Calculated properties

* ZrWSn2Se4S4 (C2/m, no. 12): MS2 (remark: doubtful: the average over energy may be far from the value at the Fermi level itself, and can even change the other way) mean density of states in a window of roughly ±0.4 eV centred on EF 0.425 states/eV per atom
* YInN2 (yttrium indium nitride) (P4/mmm, no. 123): DFT-LDA lowest q = 0 optical phonon frequency ν_opt (minus sign if imaginary) 113.7 cm-1
* intermetallic CoPtAl2 (P4/mmm, no. 123), in the unit cell of CoNiAl2: LDA (VWN) magnetization M 0.12 Bohr magnetons per atom
* Bi4NO4I (C2/m, no. 12): SevenNet-0 (machine-learned potential) E_form -0.70 eV atom⁻¹